{"compound": "OH-terminated α-cristobalite SiO2(101) with 4.9 single Si-OH groups per nm²", "system": "gain peak (mostly the O-H stretch of weakly hydrogen-bonded OH bonded to Si; the lower in wavenumber of 2 such) in the infrared difference spectrum (after less before, reacting groups only, field normal to the surface, 20 cm-1 line width) of the step O-SiMe3* + AlCl3 → O-AlCl2* + SiMe3Cl (earlier: SiMe3(NMe2) binds at O-H and loses NMe2 as HNMe2), 1.6 nm² cell", "method": "r2SCAN+rVV10", "remark": "not checked against measurements; the product may have lower forms", "IR band strength gained per cell, quoted for a single line with the same peak height [km/mol]": 130}